Simulation summary

Zr$_3$Hf$_3$Sc$_2$N$_8$ [Fmmm, orthorhombic]
functional: PET-OMat-S (machine-learned potential)
bulk modulus B: 236 GPa

AlMoTiC [P6$_3$mc, hexagonal]
functional: GGA-PBEsol
bulk modulus B: 177 GPa